{"formula": "tetragonal LiFe2VS4", "sg": "P-42m", "xc": "r2SCAN+rVV10", "maximum spin polarization of the current over all directions [%]": 0.0, "maximum altermagnetic spin splitting [eV]": 0.00, "average altermagnetic (AM) splitting of opposite-spin bands [eV]": 0.000, "E(lowest non-altermagnetic order) − E(lowest altermagnetic order) [meV per magnetic atom]": -4.2}
{"formula": "orthorhombic Fe2GaO4", "sg": "Imma", "xc": "r2SCAN+U", "maximum spin polarization of the current over all directions [%]": 0.0, "maximum altermagnetic spin splitting [eV]": 0.00, "average altermagnetic (AM) splitting of opposite-spin bands [eV]": 0.000, "E(lowest non-altermagnetic order) − E(lowest altermagnetic order) [meV per magnetic atom]": -10.4}